monoclinic ZrO2 in P2_1/c, complex formed by a substitutional Sc impurity at the Zr site and a substitutional Ti impurity at the Zr site, charge -1 | r2SCAN (remark: such values missed their lab check) | initial-state O 1s binding-energy shift from the perfect crystal (one atom 3.1 Å from the defect's centre): -0.34 eV | initial-state O 1s binding-energy shift from the perfect crystal (one atom 3.2 Å from the defect's centre): -0.18 eV | initial-state O 1s binding-energy shift from the perfect crystal (one atom 3.6 Å from the defect's centre): -0.20 eV | initial-state O 1s binding-energy shift from the perfect crystal (one atom 3.8 Å from the defect's centre): -0.35 eV | initial-state O 1s binding-energy shift from the perfect crystal (one atom 4.0 Å from the defect's centre): -0.37 eV | initial-state O 1s binding-energy shift from the perfect crystal (one atom 4.2 Å from the defect's centre): -0.30 eV
Pca2₁ HfO2 with Ba on 3.12% and Mo on 3.12% of the cation sites, stress-free, one quasi-random Hf30BaMoO64 cell, single domain, axis 1 the long one and 3 along the polarization as counted from fluorite | PBEsol (remark: not checked against measurements; uncertain, as one strain is very soft) | piezoelectric constant d31: -6.5 pm/V | piezoelectric constant d32: -1.2 pm/V | piezoelectric constant d15: -3.5 pm/V | piezoelectric constant d24: 9.4 pm/V
Si, complex formed by substitutional Zn and Ni at an interstitial site, charge 0, spin 1, about C3v symmetry, nucleus: Si with 3 Si at 2.34 to 2.36 Å, 1 Ni at 2.49 Å and 1 Zn at 2.51 Å, 2.49 Å from the atom with the most spin, mean of 3 alike | HSE06 (remark: the ground state is unsure; the isotropic part lacks core polarization) | principal ²⁹Si hyperfine value (smallest in size): -34.6 MHz | principal ²⁹Si hyperfine value (middle in size): -34.7 MHz | principal ²⁹Si hyperfine value (largest in size): -62.4 MHz
Rh(cyclo[C(CH2)CHCHCHCH])(chd) adsorbed on Rh(100), chd: 1,3-cyclohexadiene | rev-vdW-DF2 (remark: an adsorbate's ring lies on the surface, and has nearly left its metal; some starts fell apart, so it may be short-lived) | shortest bond from adsorbate Rh to surface Rh: 2.51 Å | shortest bond from adsorbate C to surface Rh: 2.12 Å | longest Rh-C bond length within the adsorbate: 2.19 Å | longest C-C bond length within the adsorbate: 1.53 Å